r2SCAN+rVV10//rev-vdW-DF2 gives the elementary step NH2* + O* → NH* + OH* on Ir(100) (remark: the same calculation in rev-vdW-DF2 missed its lab check; a lower minimum lies just before the saddle) an activation barrier from the separately adsorbed reactants of 0.30 eV.